Computed values

Ti4RuAg (#123), (110) slab, 4.2 Å thick film | PET-OMAD-S (machine-learned potential) | surface energy 1.88 J m⁻²
ScZr4In (#65), (010) slab, 7.1 Å thick film | HISS (remark: doubtful: it includes the strain energy of another functional's geometry) | surface energy 2.28 J m⁻²
Cd2ZnSSe2 (Cmc21), (110) surface, 18.6 Å film | r2SCAN+D4 | surface energy 0.90 J m⁻²
Rb2CdCl2Br2 (#139), (001) slab, 8.4 Å thick film | HSE | surface energy 0.07 J m⁻²
Cu8In (#139), (100) slab, 3.9 Å thick film | r²SCAN | surface energy 1.69 J m⁻²
Ca2AlBiO6 (#14), (010) slab, 8.4 Å thick film | DFT-LDA (remark: doubtful: it includes the strain energy of another functional's geometry) | surface energy 1.53 J m⁻²
Y3GaSe2 (#71), (010) slab, 8.6 Å thick film | MACE-MPA-0 (machine-learned potential) | surface energy 0.71 J m⁻²
Ir3RhIn4 (#139), (100) slab, 6.9 Å thick film | HSE (remark: doubtful: it includes the strain energy of another functional's geometry) | surface energy 1.29 J m⁻²
Ti2As (#62), (001) slab, 16.3 Å thick film | HSE (remark: doubtful: it includes the strain energy of another functional's geometry) | surface energy 1.86 J m⁻²
RhCo3 (#194), (0001) slab, 4.1 Å thick film | MACE-MPA-0 (machine-learned potential) | surface energy 2.00 J m⁻²
AuBi (#225), (110) slab, 6.2 Å thick film | HISS+SOC (remark: doubtful: it includes the strain energy of another functional's geometry) | surface energy 0.43 J m⁻²
InNiSb (#216), (110) slab, 6.6 Å thick film | SevenNet-l3i5 (machine-learned potential) | surface energy 0.61 J m⁻²
Mg4HfAg5 (#123), (110) slab, 9.0 Å thick film | r²SCAN | surface energy 1.10 J m⁻²
Nb4CrN5 (#87), (100) slab, 10.3 Å thick film | SevenNet-l3i5 (machine-learned potential) | surface energy 1.04 J m⁻²
AgCu2Al (P4mm), (110) surface, 8.7 Å film | r2SCAN+D3(BJ)+SOC (remark: doubtful: it includes the strain energy of another functional's geometry) | surface energy 1.63 J m⁻²
Sr2ZnSb2 (#36), (100) slab, 6.9 Å thick film | GGA-PBEsol | surface energy 0.78 J m⁻²
Hf2C (#166), (11-20) slab, 8.2 Å thick film | GGA-PBEsol | surface energy 2.97 J m⁻²
ZrTiAg (#107), (110) slab, 8.7 Å thick film | HSE (remark: doubtful: it includes the strain energy of another functional's geometry) | surface energy 1.97 J m⁻²
ZrNiSi (#44), (100) slab, 3.9 Å thick film | DFT-LDA (remark: doubtful: it includes the strain energy of another functional's geometry) | surface energy 2.52 J m⁻²
Ir2Rh (#139), (110) slab, 9.5 Å thick film | SevenNet-0 (machine-learned potential) | surface energy 2.27 J m⁻²
Al2O3 (#15), (110) slab, 9.3 Å thick film | rigid-ion Morse (force field) | surface energy 1.94 J m⁻²; vs measured: Al2O3 (phase not stated): mean surface energy 0.905 J/m² (face)
RbNaTeBr6 (#149), (11-20) slab, 3.7 Å thick film | r²SCAN (remark: doubtful: it includes the strain energy of another functional's geometry) | surface energy 0.26 J m⁻²
RbSnCl3 (Amm2), (010) surface, 15.2 Å film | MS0 (remark: doubtful: it includes the strain energy of another functional's geometry) | surface energy -0.03 J m⁻²
Hg2SeTe (#115), (100) slab, 15.7 Å thick film | GGA-PBEsol | surface energy 0.19 J m⁻²